Computed values

Formula & Space group & System & Theory & Remark & Result & experimental value \\
\hline
Li2In2TaNb3N8 & C222, #21 & - & SevenNet-0 (machine-learned potential) & - & largest normal-mode wavenumber at the simulation cell's Brillouin-zone center 497.8 cm⁻¹; energy relative to the composition-weighted average of LiInTa2N4 and LiInNb2N4 in their I-4m2 forms -4.910 meV/atom & - \\
K2S & Fm-3m & (111) surface, 12.7 Å film & DFT (PBE) & - & ionization energy 3.1 eV & - \\
marcasite-type FeSe2 & Pnnm, #58 & neutral Fe-on-Se antisite defect (Fe_{Se}), 24-atom supercell, Se-rich conditions & MACE-MPA-0 (machine-learned potential) & - & defect formation energy 3.3 eV & - \\
B4N3P & R-3m, #166 & two-dimensional structure, number of layers: 2 & DFT-LDA & - & E_vac − E_CBM 3.5 eV & - \\
InGaAl2O6 & P-3m1, #164 & (10-10) surface plane, film 5.5 angstroms in thickness & DFT (PBEsol) & - & surface energy σ 1.0 J m⁻² & - \\
O3-type NaCrS2 & R-3m, #166 & (11-20) surface plane, film 8.8 angstroms in thickness & BLYP & doubtful: the gap is so narrow that the bands may be crossed or inverted & theoretical band gap 0.1 eV & - \\
TaNb4N5 & P-6m2, #187 & neutral Nb-on-Ta antisite defect (Nb_{Ta}), 40-atom supercell & r2SCAN meta-GGA & - & average DOS within approximately ±0.4 eV of the Fermi level 0.092 states/eV per atom & - \\
dhcp Al & - & Pb at a substitutional site (Pb_{Al}) (site 1 of 2), +2% (0001) epitaxial strain, dopant fraction 1/36 & DFT (PBE) & - & average DOS within approximately ±0.4 eV of the Fermi level 0.408 states/eV per atom & - \\
SiGe & R3m & Mn substituting for Si (next to 1 Ge and 3 Si), under +2.4% of biaxial strain in the (0001) plane ({111} on the underlying cubic axes), 25% Mn & DFT (PBEsol) & - & M_tot per cell 2.954 Bohr magnetons; largest single-site spin moment (m_max) 2.935 Bohr magnetons & - \\
TaNbP2O10 & P4mm & - & AM05 & doubtful: it includes the strain energy of another functional's geometry & energy relative to the composition-weighted average of TaPO5 and NbPO5 in their P4/nmm forms 0.875 meV/atom & - \\
Mn3Co2Ni7 & P2/m, #10 & - & r2SCAN meta-GGA & - & average DOS within approximately ±0.4 eV of the Fermi level 0.621 states/eV per atom; electron spin polarization in an energy window around EF -42.41 %; largest single-site spin moment (m_max) 3.548 Bohr magnetons & - \\
Cu3Al & Pmmn & (001) surface, 4.6 Å film & PET-MAD-S 1.6 (machine-learned potential) & - & surface energy σ 1.6 J m⁻² & - \\
ilmenite-type LiNbO3 & R-3 & - & DFT (PBE) & - & G_VRH 34.03 GPa; modulus of elasticity (Hill average) 89.72 GPa; elastic tensor component C11 206.6 GPa; elastic tensor component C12 99.87 GPa; elastic tensor component C13 16.93 GPa; elastic tensor component C33 119.6 GPa & LiNbO3 (R3c): shear modulus 68 GPa, Young's modulus 170 GPa \\
WMoO6 & Pm, #6 & two-dimensional structure, number of layers: 2 & PBE0@PBE & doubtful & E_vac − E_CBM 7.3 eV & - \\
HfNiSi4 & R-3m & (11-20) surface, 7.3 Å film & optB88-vdW & doubtful: it includes the strain energy of another functional's geometry & surface energy σ 1.5 J m⁻² & - \\
HfTiO4 & C2/m & (001) surface, 19.4 Å film & CHGNet 0.3.0+D3(BJ) (machine-learned potential) & - & surface energy σ 0.7 J m⁻² & - \\
W2MoSi6 & C222, #21 & (001) surface plane, film 13.3 angstroms in thickness & DFT (PBE) & - & work function 4.3 eV & - \\
WMoS2Te2 & P-6m2, #187 & - & rev-vdW-DF2 & - & E_f -0.5 eV per atom & - \\
TiSi2 & - & (001) film, about 8 Å thick, with Zr for the outermost Ti & DFT (PBE) & - & theoretical band gap 0.0 eV & - \\
In2AlP3 & P3m1, #156 & neutral vacancy on the P sublattice (V_{P}) (next to 4 In), 24-atom supercell & r2SCAN meta-GGA & doubtful: the moment doesn't fit the electron count, so bands are partly filled on this k-mesh & M_tot per cell 0.775 Bohr magnetons; largest single-site spin moment (m_max) 0.071 Bohr magnetons & - \\
Y2AlSi2 & Immm, #71 & (100) surface plane, film 4.1 angstroms in thickness & DFT-LDA & - & theoretical band gap 0.0 eV & - \\
BiSb & P21/m & (010) surface, 6.7 Å film & DFT (PBE) & - & surface energy σ 0.4 J m⁻² & - \\
BiTeCl & P6_3mc, #186 & neutral interstitial Li (Li_{i}), -1% biaxial strain in the (0001) plane of the ordered structure, 24-atom supercell, referenced to the pure elements & PBEsol+D3(BJ) & doubtful: it includes the strain energy of another functional's geometry & defect formation energy -1.2 eV & - \\
In3Se2S & Cm, #8 & two-dimensional structure, number of layers: 2 & optB88-vdW & doubtful & E_vac − E_CBM 4.8 eV & - \\